First-principles data

| compound | space group | case | method | result |
|---|---|---|---|---|
| NbSnS3Se | P3m1 | - | optB88-vdW | density of states within about 0.4 eV of the Fermi level 0.330 states/eV per atom |
| ZrPbS2F2 | - | neutral point defect Zr_Pb in a sheet, 24 atoms per supercell | GGA-PBE | net spin moment of the cell 2 μB; largest spin moment on one atom 0.753 μB |
| tetragonal Hf5CN4(001) slab | No. 87 | film 9.1 angstroms in thickness | GGA-PBE | mean distance to the nearest neighbour 2.182 Å; distance between the film's outermost nuclei 7.011 Å; shortest distance between two atoms 2.083 Å |
| triclinic TiTa2NbO8 | No. 2 | - | GGA-PBEsol | volume 11.4 Å³/atom |